Computed values

Within PET-MAD-S 1.6 (machine-learned potential), Tl$_{3}$Al$_{3}$P$_{3}$SbAs$_{2}$ (P31m, no. 157) (pressure: 8 GPa) is found to have a volume of 24 Å³/atom.